Calculated properties

Q: What does MACE-MPA-0 (machine-learned potential) give for tetragonal HgTl₂SiSe₄ [I4̄2m]?
A: The E_f is -0.4 eV atom⁻¹.

Q: What does vdW-DF2 give for GaAlS3 [Pnma] (remark: doubtful: it includes the strain energy of another functional's geometry)?
A: The E_f is -1.0 eV atom⁻¹.

Task: estimate the DFT-HSE06 result for orthorhombic Al₂InAs₃ [Cmc2₁].
Answer: E_f -0.5 eV atom⁻¹

Q: What does AM05 give for Au5Cu6Zn [Immm] (remark: doubtful: it includes the strain energy of another functional's geometry)?
A: The E_f is -0.1 eV atom⁻¹.